DFT results

Compound & Symmetry & System & Theory & E$_{form}$ [eV] \\
\hline
Cd4Al6O12S & I-43m & neutral O vacancy, 46-atom cell, from the pure elements & PBEsol & 5.3 \\